Simulation summary

2H-SiGe, (112̄0) surface plane, H-terminated 11.9 Å slab
functional: DFT-PBE
distance between the slab's top and bottom atomic planes, not counting H: 9.788 Å
minimum interatomic distance excluding H atoms: 2.402 Å